Zn2SnSiP4 in I-4
functional: DFT (r2SCAN)
Pugh's ratio B/G: 1.65
vl: 6.09 km s⁻¹
shear-wave speed cs: 3.53 km s⁻¹
average sound speed v_avg: 3.91 km s⁻¹
Debye characteristic temperature: 424 K
minimum lattice thermal conductivity κ_min: 0.97 W/m·K